First-principles data

## otherwise H-terminated diamond (110) surface, reaction NH2* → NH2(g) (desorption of a radical) at a surface C atom, with an H-terminated C neighbour, 1.07 nm² supercell
rev-vdW-DF2//r2SCAN+rVV10 results
remark: not checked against measurements
desorption energy, ΔE$_{des}$: 3.26 eV

## rhombohedral LaAlO3 in R-3c, Er on Al's site
r2SCAN with HSE06 band edges + a polaron self-interaction correction results
remark: r2SCAN misplaces the host's 4f levels; the host's gap may be too narrow
(+/0) CTL above the VBM: 0.65 eV
(+/0) CTL below the CBM: 4.67 eV

## Re_4 cluster on β-Si$_3$N$_4$(10$\bar{1}$0) with 4.5 NH$_2$ and 4.5 NH groups per nm², putative global minimum, unreacted with the surface
DFT (PBEsol) results
remark: the same calculation in r2SCAN+rVV10 missed its lab check; may include a change of the surface itself; rests on an intact structure that is metastable against reacting with the surface
per-atom dissociation energy of the supported cluster into isolated adatoms: 4.29 eV
formation energy per atom with respect to bulk metal: 3.82 eV
binding energy per atom relative to free atoms (positive = bound): 4.96 eV
fragmentation energy, N → 2 + 2 atoms, both fragments adsorbed: 5.66 eV

## Mg/Ge co-substituted AlN in the layered hexagonal phase, kept flat, with cation-site fractions of 12.5% and 12.5%, respectively, zero external stress, random alloy modelled by one Al$_{36}$Mg$_6$Ge$_6$N$_{48}$ SQS
HSE06 on r2SCAN+rVV10 geometries results
remark: not checked against measurements
VBM relative to wurtzite, aligned at the anions: 0.42 eV
CBO with respect to the wurtzite phase (anion-aligned, positive if higher than in wurtzite): 0.16 eV

## bare tetragonal SrTiO3(001), TiO2-ended, etch step *TiF3 + HF(g) → *TiF3-F + H (on 1 O), where F is shared with Ti, Sr and Sr (HF splitting its H-F bond; once the site has reacted with 3 HF), 1.21 nm² cell
HSE06-D3(BJ)//r2SCAN+rVV10 results
remark: not checked against measurements; other bonds change too; the product isn't quite the equation's
energy of the product relative to the separated reactants: -1.51 eV

## dissociation of adsorbed N$_2$H$_4$ into adsorbed NH$_2$NH and H on PF$_3$-precovered Ru(0001) (2.9 PF$_3$ per nm²), in-plane cell area 1.02 nm²
harmonic transition-state theory on RPBE//rev-vdW-DF2 results
remark: any barrier to entering the layer is left out
common logarithm of the reaction probability per surface collision from the gas phase at 300 °C, layer blocking not included: -3.5

## (V_O + 2H) defect near the Al$_2$O$_3$/In$_{0.5}$Ga$_{0.5}$As(001) interface with cation termination of the In$_{0.5}$Ga$_{0.5}$As, 0.1 Å below interface 1 on the In$_{0.5}$Ga$_{0.5}$As side, top Al$_2$O$_3$/cation-terminated In$_{0.5}$Ga$_{0.5}$As(001) interface
TASK results
remark: one site in one model; one charge is only metastable; the same calculation in HSE06 missed its lab check
thermodynamic charge transition level ε(+1/0) referenced to the In$_{0.5}$Ga$_{0.5}$As valence band maximum: -0.18 eV

## OH-terminated amorphous Ta$_2$O$_5$ (4.7 OH nm⁻²), surface Ta atom (bonded to 6 O; 3.8 Å below the adsorbate-free surface's top heavy atom) beside intact adsorbed HfCl4, adsorbate coverage of 0.79 per nm²
HSE06 ΔSCF on r2SCAN+rVV10 geometries results
remark: its lab check passed, but had no case like this; one small patch, and a learned potential made the glass; the surface is metastable, as it has a lower form; less sure for a transition metal in a compound
Ta 4f7/2 CLS relative to the substrate component: -0.14 eV

## HfZrO$_4$ in #7, La–vacancy complex ($\mathrm{La_{Zr}}$–$\mathrm{V_{O}}$), O position, neighbour shell 1 Hf + 2 Zr averaging 2.11 Å, spin moment 0 μB at q = -1, 1 μB at q = -2
r2SCAN meta-GGA results
remark: one charge is never the lowest (negative U)
ΔQ (-1/-2): 2.12 amu^½ Å
maximum atomic displacement between charge states -1 and -2: 0.12 Å

## reactant complex of the gas-phase ligand exchange MoH2(EtCp)2 + AlCl3 → MoH(EtCp)2Cl + AlHCl2, spin-zero state
ωB97X-D3(BJ) results
entropy difference ΔS vs. free reactants (298 K, 1 bar): -187.4 J/(mol K)
r(Mo–Al) for the extra bond linking the two reactants: 2.73 Å
Mo-Al MBO (additional reactant–reactant bond): 0.48
r(H–Al) for the extra bond linking the two reactants: 2.08 Å
H-Al MBO (additional reactant–reactant bond): 0.14
sum of Hirshfeld charges on the atoms of the first reactant: 0.52 e

## initially bare amorphous HfO2, then modified (added HCl: 5.0 per nm²), recoil ejection of HfCl3 from the surface, kick along the outward normal to the group HfCl3 as a whole with ligands that it shared with its neighbours, which has 3 Hf-O and 2 Cl-Hf bonds to the surface and whose Hf lies 2.27 Å below the highest atom, 1.19 nm² cell at 0 K, one trajectory after a recoil of 11.77 eV, the departing fragment being the kicked atoms with any ligands that hung on them, less any that have broken away
r2SCAN molecular dynamics results
remark: may be off, as the trajectory didn't conserve energy well; a learned potential made the glass
local magnetic moment of the ejected fragment (atomic spheres) at 19.3 fs: 0.00 Bohr magnetons
local magnetic moment of the ejected fragment (atomic spheres) at 40.3 fs: 0.00 Bohr magnetons
local magnetic moment of the ejected fragment (atomic spheres) at 66.97 fs: 0.00 Bohr magnetons
local magnetic moment of the ejected fragment (atomic spheres) at 98.47 fs: 0.00 Bohr magnetons
local magnetic moment of the ejected fragment (atomic spheres) at 137.47 fs: 0.00 Bohr magnetons
local magnetic moment of the ejected fragment (atomic spheres) at 183.97 fs: 0.00 Bohr magnetons

## a-InGaZnO$_4$, In atom (bonded to 6 O; to 5 O without the defect; 3.77 Å from the defect) at an O vacancy with one H 4.2 Å away (charge -1; as H on metal; the missing O was bonded to 2 In, 1 Ga and 1 Zn; the metals nearest to the vacant site are In at 1.6 Å, In at 2.0 Å, Zn at 2.2 Å, Ga at 3.3 Å and Ga at 3.4 Å)
r2SCAN meta-GGA results
remark: such values missed their lab check, which had only other elements; a learned potential made the glass; metals trap two of the electrons, and in HSE06 such forms are almost never as stable as charge +1
¹¹⁵In C_Q: 274 MHz
quadrupolar asymmetry: 0.29

## Ru diffusion along the Σ7 (321)[-111] symmetric tilt grain boundary in fcc Ir
DFT (PBEsol) results
remark: the same calculation in r2SCAN missed its lab check
activation energy for diffusion along [$\bar{1}$11] (including any defect formation energy): 3.09 eV
activation energy for diffusion along [1$\bar{4}$5] (including any defect formation energy): 3.13 eV

## a 5-atom Fe cluster on monolayer h-BN, unreacted with the surface
DFT (PBEsol) results
remark: the same calculation in r2SCAN+rVV10 missed its lab check
energy of the heaped or upright form relative to the flat-lying form: -0.89 eV

## non-polar orthorhombic HfO$_2$ (space group Pbcn) doped with 6.25 cat.% Ti, lattice-matched to the polar phase's (001) plane under +1% biaxial strain, own minimum-energy orientation, cation disorder from a single Hf$_{30}$Ti$_2$O$_{64}$ SQS
HSE06 on r2SCAN+rVV10 geometries results
remark: not checked against measurements
total energy difference with respect to the Pca2_1 ferroelectric film: 15.3 meV per formula unit

## oxidation of the Si–C bond in Si(OH)$_2$F-CH$_3$ (a cluster model of a low-k organosilicate dielectric) by aqueous H$_2$O$_2$, with 3 extra water molecules treated explicitly, 1 mol L⁻¹ etchant, oxidation via a multistep mechanism
r2SCAN-D4/SMD//B3LYP-D4 results
remark: this method missed its lab check
activation free energy at 25 °C (largest rise from the reactants or any earlier minimum): 105.0 kJ mol⁻¹
log₁₀(k$_{TST}$/s⁻¹) per bond (25 °C, [etchant] = 1 M): -5.6

## Ge dangling bond back-bonded to three Ge atoms near the Al$_2$O$_3$/Ge(001) interface, 0.6 Å into the Ge from interface 2, the lower (001) face of Ge against Al2O3, total charge +1, reaction: Ge-H → bare Ge + H in a nearby bond
HSE06 hybrid DFT results
remark: one path at one site in one model; a carrier stays in the bands, so the reacting atoms have another charge; not checked against measurements
forward activation energy: 2.03 eV
reverse barrier: 0.73 eV
reaction energy ΔE$_r$ (E$_{FS}$ − E$_{IS}$): 1.30 eV

## hydroxylated α-cristobalite SiO$_2$(101) with 4.9 single silanols per nm², reaction O-Ni(dmap)* + H2O → O-Ni(OH)* + Hdmap (co-reactant's ligand exchange; following O-H* + Ni(dmap)2 → O-Ni(dmap)* + Hdmap; the grafted Ni is bonded to one O of the surface; dmap = 1-dimethylamino-2-propoxo), A = 1.63 nm² per surface cell
transition-state theory on ωB97M-V//r2SCAN+rVV10 results
remark: r2SCAN+rVV10 missed its lab check on barriers; a higher saddle may lie on the way; the products lie above the transition state; the reference surface isn't in its lowest form; the reference surface relaxed to a lower form
log10 r (r in s⁻¹ per free site), from the gas phase at 1 Torr and 200 °C: 4.5
log10 r (r in s⁻¹ per free site), from the gas phase at 1 Torr and 300 °C: 4.0
log10 r (r in s⁻¹ per free site), from the gas phase at 1 Torr and 400 °C: 3.7
log10[k(100 °C)/s⁻¹], starting from the adsorbed state: 7.2
log10[k(200 °C)/s⁻¹], starting from the adsorbed state: 8.4
log10[k(300 °C)/s⁻¹], starting from the adsorbed state: 9.1

## Hf at the Σ7 (321)/[$\bar{1}$11] symmetric tilt GB in bcc Mo, Γ = 1/0.93 atoms/nm²
RPBE results
remark: the same calculation in r2SCAN missed its lab check
minimum segregation energy over all sites, relative to a substitutional site in bulk Mo (negative if bound): -0.71 eV

## Co in #194, decohesion at a (0001) layer of platinum atoms substituting for cobalt, platinum sheet concentration 4.78/nm², equivalent to 1 in every 4 primitive planar cells, neutral supercell, split at an interlayer distance of 1.98 Å
DFT (PBEsol) results
remark: this method missed its lab check
E$_{seg}$ per Pt atom (bulk → relaxed cleavage surface, negative values weaken cohesion): -0.60 eV
relative change in relaxed W$_{sep}$ vs. the pure crystal: -9.0 %

## 1st intermediate of Ge-O cleavage by aq. HF$_2$⁻ (GeH(SiH$_3$)$_2$-OH, cluster model for SiGe), 3 further explicit waters, etchant at 1 mol/L, associative path; at this point: adduct
ωB97M-V/SMD//B3LYP-D4 results
WBI of the Ge–O bond to the leaving group: 0.52
IAO charge on the central Ge atom: 0.49 e
IAO partial charge of the leaving oxygen atom: -0.82 e
Wiberg bond order of the new Ge–F bond: 0.19

## MgO, Al–N complex ($\mathrm{Al_{Mg}}$–$\mathrm{N_{O}}$), charge +1, spin 1/2, about C2v symmetry, nucleus: O with 6 Mg at 2.10 to 2.14 Å, 2.93 Å from the atom with the most spin, mean of 2 alike
r2SCAN on HSE06 geometries results
eQV_zz/h at the ¹⁷O nucleus: -0.90 MHz
spin density integrated over the atom's Voronoi cell: 0.050 electrons

## Al(CH$_3$)F$_2$* → Al(CH$_3$)F* + F* on Al/Ru-terminated RuAl(110)
rev-vdW-DF2 results
Al-F bond length in the transition state (breaking bond): 2.89 Å
absolute value of the transition-state imaginary frequency, frozen slab: 10 cm^-1
net adsorbate charge at the transition state from Bader analysis: -0.19 e
ΔZPE‡ (forward): -0.03 eV

## bare W(110), band of the C-O stretch of CO bonded to Mo (the 3rd highest in wavenumber of 3 such; one mode per cell) at the reacting site after the step Mo(CO)6 → Mo(CO)5* + CO*, 1.1 nm² cell
DFT (PBEsol) results
remark: the product may have lower forms
mean length of the bonds involved in the stretch: 1.158 Å

## alpha-Al$_2$O$_3$ in #167, N–Zn complex ($\mathrm{N_{O}}$–$\mathrm{Zn_{Al}}$), charge -1, spin 1/2, about C1 symmetry, nucleus: O with 4 Al at 1.85 to 1.99 Å, 2.63 Å from the atom with the most spin
HSE06 hybrid DFT results
isotropic part of the ¹⁷O hyperfine tensor: -11.4 MHz
anisotropic ¹⁷O hyperfine coupling constant b (A∥ = a + 2b): -5.84 MHz
eQV_zz/h at the ¹⁷O nucleus: 2.35 MHz
η$_{EFG}$: 0.52
spin density integrated over the atom's Voronoi cell: 0.033 electrons
PAW-sphere s spin population of the atom: 0.002 electrons

## Si0.5Ge0.5(100), with OH on each dimer's Si and H on its Ge, on alternate sides of the row, N atom (in N2, which has no bond to the surface; bonded to N; accepting an H bond from O; one of 2 alike) of reacted N2O (split into N2 (with no bond to the surface) and O (on Si)), coverage 0.82 per nm²
HSE06 ΔSCF on r2SCAN+rVV10 geometries results
remark: not checked against measurements; one random arrangement of the alloy; other products may be lower; less sure, as electrons probably drifted into a level that the hole pulls down; a charge-transfer final state, so the main line may lie higher
N 1s core-level shift with respect to N bound to another N in gaseous N$_2$O: -2.59 eV

## GeSe$_2$ (amorphous), one He atom, most stable site in a single supercell, center 3.45 Å from the nearest unperturbed host atom, shortest guest–host distance d(He–Se) = 3.47 Å, static
r2SCAN+rVV10 results
remark: a learned potential made the glass
highest harmonic eigenfrequency of the guest with the glass immobilised: 130 cm^-1
2nd highest guest harmonic frequency in the frozen-host approximation: 70 cm^-1

## wurtzite GaN in P63mc, Sn on Ga's site next to interstitial F, charge +1, spin 1/2, about C1 symmetry, nucleus: Sn with 4 N at 2.05 to 2.07 Å and 1 F at 2.23 Å, part of the defect, 4.08 Å from the atom with the most spin
HSE06 hybrid DFT results
remark: the isotropic part lacks core polarization
¹¹⁹Sn isotropic hyperfine parameter: 13.4 MHz
anisotropic part (A∥ − a)/2 of the ¹¹⁹Sn hyperfine interaction: -1.04 MHz

## Be-doped InAlP$_2$ (P-4m2, 6.25% of Al sites substituted, 6.8×10²⁰ cm⁻³), ordered alloy, neutral dopants in a periodic supercell, undoped r2SCAN lattice parameters
r2SCAN meta-GGA results
remark: the same calculation in HSE06 missed its lab check
SOC-induced change in optical effective mass (undoped host, rigid bands, same hole concentration): 3 %

## ZrSiO4 in I41/amd, Al on Si's site next to Al on Si's site, charge -1, spin 1/2, about Cs symmetry, nucleus: O with 1 Al at 1.73 Å and 2 Zr at 2.05 to 2.20 Å, 2.78 Å from the atom with the most spin, mean of 2 alike
PBEsol on HSE06 geometries results
remark: this charge is never the stable one
isotropic part of the ¹⁷O hyperfine tensor: -3.47 MHz
anisotropic ¹⁷O hyperfine coupling constant b (A∥ = a + 2b): -10.8 MHz
spin density integrated over the atom's Voronoi cell: 0.070 electrons

## monoclinic ZrO$_2$, Cl–N complex ($\mathrm{Cl_{O}}$–$\mathrm{N_{O}}$), charge +1, spin 1/2, on the O site with 3 Zr at a mean 2.09 Å and the O site with 3 Zr at a mean 2.09 Å, about C1 symmetry, nucleus: Zr with 6 O at 2.06 to 2.30 Å and 1 N at 2.16 Å, 2.16 Å from the atom with the most spin
DD-PBE0 on HSE06 geometries results
remark: this charge is never the stable one; the isotropic part lacks core polarization
b(⁹¹Zr) (axial hf coupling, A∥ = a + 2b): -1.81 MHz

## reactant complex of the gas-phase oxidative addition RhCp(CO) + PH3 → RhH(PH2)Cp(CO), spin-zero state
ωB97M-V//ωB97X-D3(BJ) results
remark: not checked against measurements
enthalpy minus the summed enthalpies of the isolated reactants, all at 298 K: -187.8 kJ mol⁻¹